First-principles data

With HSE06 with spin-orbit coupling where it matters, averaged at 300 K, over all directions, we obtain for Hg3I4Te (Cc) a HSE06 mean hole effective mass mh* of 1.14 m_0.

Calculations on a (103) slab of CsCu4S3 (P4/mmm) with r2SCAN+rVV10 (remark: perhaps lowered by a distortion) yield a surface energy per unit area of 0.46 J/m2.

Calculations on KPOF5 (P-1) with hybrid DFT (HSE06) yield a calculated band gap of 6.72 eV.

Calculations on α-ThSi2-type LaSi2 with DFT (r2SCAN) yield a formation energy per atom of -0.69 eV atom⁻¹. In experiments on LaSi2 (I41/amd), the formation enthalpy is -183 kJ/mol (298 K).

Calculations on Cu2S2Se2SnZn (Fmm2) with DFT (r2SCAN) yield a magnetic moment of 0.00 μ_B/atom.

With DFT (r2SCAN), we obtain for CaNd3Sc4Te8 (P-3m1) a formation energy per atom of -1.50 eV atom⁻¹.

Calculations on C4Hf3Sc (R-3m) with DFT (r2SCAN) yield a ρ_calc of 10.38 g/cm^3, a signed distance to the hull of all other phases (positive above) of 54 meV/atom, a cohesive energy Ec of 7.61 eV atom⁻¹ and a DOS(EF) of 0.28 per eV per atom.

With DFT (r2SCAN), we obtain for Tc2Os2C (P63/mmc) a formation energy per atom of -0.05 eV atom⁻¹.

Calculations on BiGaO3 (R3c) with DFT (PBEsol) yield a piezoelectric coefficient e33 along the direction of its maximum of 4.31 C m⁻², a maximum longitudinal piezoelectric strain coefficient of 68.2 pC/N, a maximum longitudinal piezoelectric voltage coefficient of 106.8 mV m/N, a largest shear component of the piezoelectric tensor dij of 131.0 pC/N, a dh of 23.4 pC/N and a largest squared coupling factor of the longitudinal thickness mode of 27.8 %.

With DFT (r2SCAN), we obtain for CoFe4Ni5 (P4/m) a ρ_calc of 8.67 g/cm^3, a signed distance to the hull of all other phases (positive above) of 31 meV/atom, a cohesive energy Ec of 4.76 eV atom⁻¹ and a DOS(EF) of 0.43 per eV per atom.

With DFT (r2SCAN), we obtain for LiAgCl2 (R-3m) an ion-clamped dielectric constant (r²SCAN) of 3.55.

Calculations on O6RbTe2 (R-3m) with DFT (r2SCAN) yield a ρ_calc of 5.21 g/cm^3 and a cohesive energy Ec of 3.75 eV atom⁻¹.